First-principles data

With rev-vdW-DF2, we obtain for cyclo[CH2CH2CH2CHCH] adsorbed on Rh(100) a minimum bond length from adsorbed-species carbon to surface rhodium of 2.15 Å, a minimum bond length from adsorbed-species hydrogen to surface rhodium of 1.94 Å, a r(C–H) within the adsorbate of 1.14 Å and a r$_{max}$(C–C), adsorbate-internal bonds of 1.54 Å.